Computed values

crystal; symmetry; functional; remark; result
Cs1 Sc1 Se1 Te1; R3m, no. 160; PET-MAD-S 1.6 (machine-learned potential); -; "C44 16.73 GPa; Voigt-Reuss-Hill Poisson ratio ν_VRH 0.272; longitudinal sound velocity vl (polycrystalline) 3.504 km/s; polycrystalline transverse sound velocity 1.962 km/s; ΘD (elastic) 203.6 K"
Cd1 Hg2 Se1 Te2; I-4m2, no. 119; PBEsol; -; "C44 18.84 GPa; Voigt-Reuss-Hill Poisson ratio ν_VRH 0.361; longitudinal sound velocity vl (polycrystalline) 2.944 km/s; polycrystalline transverse sound velocity 1.372 km/s; ΘD (elastic) 144.0 K"
Ta3 V1 W2; P4/mmm, no. 123; SevenNet-l3i5 (machine-learned potential); -; "C44 46.42 GPa; Voigt-Reuss-Hill Poisson ratio ν_VRH 0.400; longitudinal sound velocity vl (polycrystalline) 4.339 km/s; polycrystalline transverse sound velocity 1.769 km/s; ΘD (elastic) 233.8 K"
Mo1 Ni1 Ti2; P4/mmm, no. 123; EAM (force field); -; "C44 87.53 GPa; Voigt-Reuss-Hill Poisson ratio ν_VRH 0.312; longitudinal sound velocity vl (polycrystalline) 5.720 km/s; polycrystalline transverse sound velocity 2.990 km/s; ΘD (elastic) 399.4 K"
Au1 Hg2 In1 Te4; I-42m, no. 121; r²SCAN; -; "C44 21.77 GPa; Voigt-Reuss-Hill Poisson ratio ν_VRH 0.347; longitudinal sound velocity vl (polycrystalline) 2.951 km/s; polycrystalline transverse sound velocity 1.429 km/s; ΘD (elastic) 147.0 K"
Zn4SSe2Te; P-4m2; Stillinger-Weber (force field); -; "C44 40.03 GPa; Voigt-Reuss-Hill Poisson ratio ν_VRH 0.320; longitudinal sound velocity vl (polycrystalline) 5.058 km/s; polycrystalline transverse sound velocity 2.604 km/s; ΘD (elastic) 302.5 K"
F4 Na1 Sc1; P4/mmm, no. 123; SevenNet-0 (machine-learned potential); -; "C44 20.69 GPa; Voigt-Reuss-Hill Poisson ratio ν_VRH 0.286; longitudinal sound velocity vl (polycrystalline) 6.276 km/s; polycrystalline transverse sound velocity 3.437 km/s; ΘD (elastic) 497.9 K"
B1 F1 Se1; P3m1, no. 156; PET-MAD-S 1.6+D3(BJ) (machine-learned potential); -; "C44 6.64 GPa; Voigt-Reuss-Hill Poisson ratio ν_VRH 0.201"
In3Al2As4Sb; R3m; HSE06; -; "C44 27.62 GPa; Voigt-Reuss-Hill Poisson ratio ν_VRH 0.274; calculated Vickers hardness (empirical relation) 4.786 GPa; longitudinal sound velocity vl (polycrystalline) 4.524 km/s; polycrystalline transverse sound velocity 2.525 km/s; ΘD (elastic) 277.7 K"
Si1 Ta1 Ti1; P-62m, no. 189; PET-OMat-S (machine-learned potential); -; "C44 112.4 GPa; Voigt-Reuss-Hill Poisson ratio ν_VRH 0.266; longitudinal sound velocity vl (polycrystalline) 5.780 km/s; polycrystalline transverse sound velocity 3.264 km/s; ΘD (elastic) 430.6 K"
Ge1 O4 Pb1; P-42₁m, no. 113; PET-OMAD-S (machine-learned potential); -; "C44 63.23 GPa; Voigt-Reuss-Hill Poisson ratio ν_VRH 0.309"
As4 Be1 Ge2 Mg1; I-4, no. 82; SevenNet-l3i5 (machine-learned potential); -; "C44 25.50 GPa; Voigt-Reuss-Hill Poisson ratio ν_VRH 0.346; longitudinal sound velocity vl (polycrystalline) 4.388 km/s; polycrystalline transverse sound velocity 2.131 km/s; ΘD (elastic) 251.1 K"
Ba1 Ge1 Ir1 O6; P312, no. 149; MACE-MPA-0 (machine-learned potential); not the ground state; "C44 30.62 GPa; Voigt-Reuss-Hill Poisson ratio ν_VRH 0.341; longitudinal sound velocity vl (polycrystalline) 4.600 km/s; polycrystalline transverse sound velocity 2.261 km/s; ΘD (elastic) 304.8 K"
Ca4 La1 Mg1; P4/mmm, no. 123; SevenNet-0 (machine-learned potential); -; "C44 9.36 GPa; Voigt-Reuss-Hill Poisson ratio ν_VRH 0.327; longitudinal sound velocity vl (polycrystalline) 3.495 km/s; polycrystalline transverse sound velocity 1.772 km/s; ΘD (elastic) 175.7 K"
Cs1 Li2 Sb1; R-3m, no. 166; PET-MAD-S 1.6 (machine-learned potential); -; "C44 4.69 GPa; Voigt-Reuss-Hill Poisson ratio ν_VRH 0.216; longitudinal sound velocity vl (polycrystalline) 3.131 km/s; polycrystalline transverse sound velocity 1.884 km/s; ΘD (elastic) 194.6 K"
Au1 Ni5; P4/mmm, no. 123; EAM (force field); -; "C44 80.62 GPa; Voigt-Reuss-Hill Poisson ratio ν_VRH 0.338; longitudinal sound velocity vl (polycrystalline) 4.447 km/s; polycrystalline transverse sound velocity 2.201 km/s; ΘD (elastic) 321.4 K"
Al1 In2 N4 Sc1; I-4, no. 82; PET-OMAD-S (machine-learned potential); -; "C44 75.23 GPa; Voigt-Reuss-Hill Poisson ratio ν_VRH 0.335; longitudinal sound velocity vl (polycrystalline) 6.408 km/s; polycrystalline transverse sound velocity 3.193 km/s; ΘD (elastic) 445.0 K"
Ru2 Ta1 Zr1; P4/mmm, no. 123; PET-OMat-S (machine-learned potential); -; "C44 59.66 GPa; Voigt-Reuss-Hill Poisson ratio ν_VRH 0.371; longitudinal sound velocity vl (polycrystalline) 4.800 km/s; polycrystalline transverse sound velocity 2.176 km/s; ΘD (elastic) 285.4 K"
In1 Mg1 Zn1; P-62m, no. 189; PET-OMAD-S (machine-learned potential); -; "C44 20.72 GPa; Voigt-Reuss-Hill Poisson ratio ν_VRH 0.336; longitudinal sound velocity vl (polycrystalline) 3.679 km/s; polycrystalline transverse sound velocity 1.830 km/s; ΘD (elastic) 226.3 K"
Cd3ZnSe2Te2; P3m1; Stillinger-Weber (force field); -; "C44 21.98 GPa; Voigt-Reuss-Hill Poisson ratio ν_VRH 0.289; longitudinal sound velocity vl (polycrystalline) 3.764 km/s; polycrystalline transverse sound velocity 2.050 km/s; ΘD (elastic) 220.7 K"
Cd3 Hg2 S2 Te3; R3m, no. 160; PET-OMat-S (machine-learned potential); -; "C44 10.92 GPa; Voigt-Reuss-Hill Poisson ratio ν_VRH 0.346; longitudinal sound velocity vl (polycrystalline) 3.036 km/s; polycrystalline transverse sound velocity 1.473 km/s; ΘD (elastic) 154.5 K"
Mo1 S6 Ta1 V1; P3m1, no. 156; r²SCAN+D3(BJ); doubtful; "C44 14.42 GPa; Voigt-Reuss-Hill Poisson ratio ν_VRH 0.235"
In2 P1 Sb1; I-42d, no. 122; MACE-MPA-0 (machine-learned potential); -; "C44 27.62 GPa; frequency of the highest optical mode at Γ in the computed cell 298.5 cm-1; Voigt-Reuss-Hill Poisson ratio ν_VRH 0.324; calculated Vickers hardness (empirical relation) 2.927 GPa; longitudinal sound velocity vl (polycrystalline) 3.800 km/s; polycrystalline transverse sound velocity 1.938 km/s"
As1 Ga4 In1 P4; R3m, no. 160; PET-OMat-S (machine-learned potential); -; "C44 35.90 GPa; Voigt-Reuss-Hill Poisson ratio ν_VRH 0.248; calculated Vickers hardness (empirical relation) 6.107 GPa; longitudinal sound velocity vl (polycrystalline) 5.262 km/s; polycrystalline transverse sound velocity 3.044 km/s; ΘD (elastic) 356.1 K"
C1 N4 Ta3 Ti2; P3m1, no. 156; SevenNet-l3i5 (machine-learned potential); -; "C44 115.7 GPa; Voigt-Reuss-Hill Poisson ratio ν_VRH 0.270; longitudinal sound velocity vl (polycrystalline) 6.630 km/s; polycrystalline transverse sound velocity 3.722 km/s; ΘD (elastic) 560.0 K"
La2NiGaC; P4/mmm; HSE06; -; "C44 34.48 GPa; Voigt-Reuss-Hill Poisson ratio ν_VRH 0.308; longitudinal sound velocity vl (polycrystalline) 4.552 km/s; polycrystalline transverse sound velocity 2.396 km/s; ΘD (elastic) 287.7 K"
Cd2 Mn3 S1 Se4; R3m, no. 160; MACE-MPA-0 (machine-learned potential); not the ground state; "C44 11.49 GPa; Voigt-Reuss-Hill Poisson ratio ν_VRH 0.359; longitudinal sound velocity vl (polycrystalline) 3.704 km/s; polycrystalline transverse sound velocity 1.735 km/s; ΘD (elastic) 193.4 K"
K3AuS2; R-3c; PET-OMAD-S (machine-learned potential); -; "C44 10.12 GPa; frequency of the highest optical mode at Γ in the computed cell 344.7 cm-1; Voigt-Reuss-Hill Poisson ratio ν_VRH 0.303; longitudinal sound velocity vl (polycrystalline) 3.153 km/s; polycrystalline transverse sound velocity 1.675 km/s; ΘD (elastic) 177.7 K"
CsKPdC2; P3m1; MACE-MPA-0 (machine-learned potential); -; "C44 3.68 GPa; Voigt-Reuss-Hill Poisson ratio ν_VRH 0.327"
As4 Be1 Mg1 Pb2; I-4, no. 82; r²SCAN; -; "C44 36.03 GPa; Voigt-Reuss-Hill Poisson ratio ν_VRH 0.282; longitudinal sound velocity vl (polycrystalline) 3.889 km/s; polycrystalline transverse sound velocity 2.141 km/s; ΘD (elastic) 239.4 K"
Cd1 Hg4 S4 Se1; R3m, no. 160; Stillinger-Weber (force field); -; "C44 23.05 GPa; Voigt-Reuss-Hill Poisson ratio ν_VRH 0.325; longitudinal sound velocity vl (polycrystalline) 3.686 km/s; polycrystalline transverse sound velocity 1.878 km/s; ΘD (elastic) 212.6 K"
Ca1 Rh1 Sn5; P4/mmm, no. 123; SevenNet-l3i5 (machine-learned potential); -; "C44 8.78 GPa; Voigt-Reuss-Hill Poisson ratio ν_VRH 0.414; longitudinal sound velocity vl (polycrystalline) 3.289 km/s; polycrystalline transverse sound velocity 1.262 km/s; ΘD (elastic) 146.4 K"